Calculated properties

Be on Si's site next to Cl on C's site in 4H-SiC (P63mc) (4H polytype, charge 0, spin 1/2, on the hexagonal site of C and the quasi-cubic site of Si, about C1 symmetry, nucleus: C with 4 Si at 1.86 to 1.90 Å, 4.38 Å from the atom with the most spin) was studied in r2SCAN on HSE06 geometries (remark: in a test radical the isotropic part was over 25% off the all-electron value), where its isotropic ¹³C hyperfine coupling a equals 26.9 MHz and its axial ¹³C hyperfine coupling b (A∥ = a + 2b) equals 0.98 MHz.